Simulation summary

Calculations on a Ga atom (in a molecule with no bond to the surface; bonded to 2 C) of intact adsorbed GaMe3 on bare β-Si3N4(10-10) (coverage 0.76 per nm²) with HSE06 ΔSCF on r2SCAN+rVV10 geometries (remark: not checked against measurements; partly dissociated, with a bond stretched by over 18%; at best metastable, as a reacted form is lower; less sure, as electrons probably drifted into a level that the hole pulls down; a charge-transfer final state, so the main line may lie higher) yield a core-level Ga 2p3/2 binding-energy shift (relative to Ga bonded to 3 C in gaseous GaMe3) of 2.34 eV.

With optB88-vdW//rev-vdW-DF2, we obtain for SiH₃CH₃ on Si-terminated NbSi₂(10-12) with 7.8 preadsorbed CH₃ per nm² (simulation cell of 1.53 nm² in the surface plane) (remark: the same calculation in rev-vdW-DF2 missed its lab check on clean surfaces; the surface itself rearranges; may include a further rebuilding of the surface; it binds differently on the clean surface) a change in adsorption energy from the clean surface (positive if weaker) of 0.31 eV.

Calculations on V_O near the Al₂O₃/In₀.₅Ga₀.₅As(110) interface (3.3 Å into the amorphous Al2O3 from interface 2, the lower (110) face of In0.5Ga0.5As against Al2O3, at a site bonded to 3 Al) with HISS (remark: one site in one model; shallow levels aren't counted) yield a stable charge across the gap of In0.5Ga0.5As of 0.00 e.

With DFT (PBEsol), we obtain for the 8-formula-unit CaTiO₃ perovskite supercell with 2 Na substituted for Ca and 2 Nb for Ti (monodomain at 0 K and constant strain, one unstressed quasi-random configuration, SG P1, pseudocubic lattice parameters a ≤ b ≤ c) (remark: the same calculation in r2SCAN+rVV10 missed its lab check; the perovskite cell's tilts and polarity may come from its cation order; the cell is polar, so this may be a frozen ferroelectric's response; r2SCAN+rVV10 overestimates undoped CaTiO3's permittivity) a lowest principal static permittivity of 67.0, a middle principal static permittivity of 142 and a highest principal static permittivity of 178.

Calculations on Ir(acac)(CO)₂ on the Ir(211) surface with a preadsorbed H coverage of 5.5 nm⁻² (1.82 nm² cell, acac: acetylacetonate) with rev-vdW-DF2 (remark: an adsorbed state may be short-lived) yield a shortest bond from adsorbate Ir to surface Ir of 2.63 Å, a shortest bond from adsorbate O to surface Ir of 2.17 Å, a shortest bond from adsorbate C to surface Ir of 1.97 Å, a longest C-C bond length within the adsorbate of 1.50 Å, a longest C-O bond length within the adsorbate of 1.26 Å and a Ir-O bond length within the adsorbate of 2.14 Å.

Calculations on the V_Si-C_Si associate in 3C-CSi (ground-state configuration in each charge state) with r2SCAN meta-GGA (remark: the spin is unsure; not checked against measurements) yield a relaxation volume (charge -1, Fermi level at the valence band top) of -7.3 Å³, a relaxation volume (charge -1, Fermi level at the conduction band bottom) of -6.9 Å³, a slope of the formation energy with tensile biaxial strain in the (001) plane (charge -1, Fermi level at the valence band top, minimum over orientations) of 87 meV/%, a slope of the formation energy with tensile biaxial strain in the (001) plane (charge -1, Fermi level at the valence band top, maximum over orientations) of 166 meV/%, a slope of the formation energy with tensile strain under uniaxial stress along [110] (charge -1, Fermi level at the valence band top, minimum over orientations) of 20 meV/% and a slope of the formation energy with tensile strain under uniaxial stress along [110] (charge -1, Fermi level at the valence band top, maximum over orientations) of 99 meV/%.

With r2SCAN on r2SCAN+rVV10 geometries, we obtain for a C atom (in C4F5; bonded to 2 F and C; C-F 1.32 Å, C-C 1.33 Å) of reacted hexafluorobutadiene (split into C4F5 (on O) and F (on Hf)) on aminated (001)-oriented monoclinic HfO₂ with surface densities of 3.8 nm⁻² for bridging NH₂ and 3.8 nm⁻² for bridging OH (0.95 nm⁻² coverage) (remark: the surface is metastable, as it has a lower form; other products may be lower) a Bader charge of C (ground state) of 1.00 e.

Calculations on vacancy-compensated Cr-doped Hf₀.₅Zr₀.₅O₂ in the antipolar Pbca structure, 12.5% Cr on cation sites, 3.12% V_O on O sites (no applied stress, one SQS realization with cell contents Hf₁₄Zr₁₄Cr₄O₆₂) with r2SCAN+rVV10 yield an effective coordination number of O of 3.4 and a mean bond length of O of 2.117 Å.